TiS in P63/mmc was studied in SevenNet-0 (machine-learned potential), where its lowest optical phonon frequency at Γ (imaginary shown as negative) equals 176.4 1/cm. L10 IrV in No. 123 (biaxial ε$_{∥}$ = +1%, (100) plane) was studied in AM05, where its lowest optical phonon frequency at Γ (imaginary shown as negative) equals 177.1 1/cm. Within GGA-PBEsol, SnLu$_{2}$N in No. 166 is found to have a lowest optical phonon frequency at Γ (imaginary shown as negative) of 80.90 1/cm, a basal-plane ρ$_{e}$-ph at 300 K of 12.74 μΩ-cm, a ρ$_{ph}$(300 K) along c of 48.11 μΩ-cm, an electron-phonon coupling constant λ of 0.229 and an electron MFP at 300 K of 12.54 nm. Pd$_{2}$PtMg in No. 123 was studied in HSE12s, where its lowest optical phonon frequency at Γ (imaginary shown as negative) equals 121.0 1/cm. Within r²SCAN, Mn$_{6}$N in No. 162 is found to have a lowest optical phonon frequency at Γ (imaginary shown as negative) of 179.6 1/cm. CuRhMo in No. 44 was studied in HSE, where its lowest optical phonon frequency at Γ (imaginary shown as negative) equals 154.7 1/cm. Within GGA-PBEsol, ferroelectric orthorhombic HfO$_{2}$ (P = 2.5 GPa) is found to have a lowest optical phonon frequency at Γ (imaginary shown as negative) of 126.2 1/cm, an orientation-averaged phonon thermal conductivity at 300 K of 13.52 W/(m K) and an average lattice thermal conductivity of the isotopically pure crystal at 300 K of 13.57 W/(m K). Experiment gives HfO2 (phase not stated) at ambient pressure a thermal conductivity of 1.73 W/(m K) (ceramic). Within HSE, AgAlS2 in P3m1 (+1% biaxial strain in the (10-10) plane) is found to have a lowest optical phonon frequency at Γ (imaginary shown as negative) of 23.83 1/cm. Within PET-MAD-S 1.6 (machine-learned potential), ordered Hf$_{0.5}$Zr$_{0.5}$Ge in No. 166 is found to have a lowest optical phonon frequency at Γ (imaginary shown as negative) of 115.1 1/cm. Within GGA-PBEsol, AlAuTe$_{2}$ in No. 166 is found to have a lowest optical phonon frequency at Γ (imaginary shown as negative) of 46.19 1/cm. Within HISS, Zr4GeSi in I422 (-4.5% biaxial strain in the (100) plane) is found to have a lowest optical phonon frequency at Γ (imaginary shown as negative) of 141.4 1/cm. RbScHgBr6 in P312 was studied in r²SCAN, where its lowest optical phonon frequency at Γ (imaginary shown as negative) equals 26.16 1/cm, its mean clamped-ion dielectric constant equals 3.340, its zero-frequency electronic refractive index (directional average) equals 1.827 and its signed birefringence (n$_{ε}$ − n$_{ω}$) equals -0.232. Within HSE06+D3(BJ), SeO$_{2}$ in No. 135 is found to have a lowest optical phonon frequency at Γ (imaginary shown as negative) of 45.29 1/cm. antiperovskite Sc3InN in Pm-3m was studied in r²SCAN, where its lowest optical phonon frequency at Γ (imaginary shown as negative) equals 153.5 1/cm. PtAg$_{2}$F$_{6}$ in No. 148 (shear strain of +0.75% between the [1$\bar{1}$00] and [0001] directions) was studied in r²SCAN, where its lowest optical phonon frequency at Γ (imaginary shown as negative) equals 46.16 1/cm, its mean clamped-ion dielectric constant equals 3.050 and its zero-frequency electronic refractive index (directional average) equals 1.746. Within GGA-PBEsol, SnGaCuSe$_{4}$ in No. 82 is found to have a lowest optical phonon frequency at Γ (imaginary shown as negative) of 66.19 1/cm, an orientation-averaged phonon thermal conductivity at 300 K of 4.213 W/(m K), a lattice thermal conductivity perpendicular to the c axis at 300 K of 3.976 W/(m K), a lattice thermal conductivity in the c direction at 300 K of 4.687 W/(m K) and an average lattice thermal conductivity of the isotopically pure crystal at 300 K of 4.288 W/(m K).